Simulation summary

[PBEsol ΔSCF on r2SCAN+rVV10 geometries] amorphous HfO2 with 6.7 OH per nm², surface Hf atom (bonded to 6 O, and to C of the adsorbate; 3.8 Å below the adsorbate-free surface's top heavy atom) beside intact adsorbed CF2, coverage 0.84 per nm² (remark: its lab check passed, but had no case like this; one small patch, and a learned potential made the glass; partly dissociated, with a bond stretched by over 18%; at best metastable, as a reacted form is lower; a bond of the surface opens; less sure for a transition metal in a compound): core-level Hf 4f7/2 binding-energy shift (relative to the substrate's own line) = -0.02 eV